Simulation summary

Ga₃Al₄P₇ (space group R3m, rhombohedral), ordered R3m structure with 29% unlike-atom pairs by HSE06 (remark: doubtful: it includes the strain energy of another functional's geometry) -> energy measured from that of the R3m ordering with an unlike-pair fraction of 43% -0.568 meV/atom
In2Ga2AlAs5 (space group R3m), R3m order with 21% unlike pairs by revPBE+D3(BJ) (remark: doubtful: it includes the strain energy of another functional's geometry) -> energy measured from that of the R3m ordering with an unlike-pair fraction of 43% -0.101 meV/atom